Simulation summary

Compound  Space group  Case  Functional  Work function φ [eV]
Li5Sn2  R-3m  (0001) surface, 19.8 Å film  DFT-LDA  3.50
BSb  -  neutral Sb monovacancy in a sheet, 32-atom host supercell  DFT (PBE)  4.69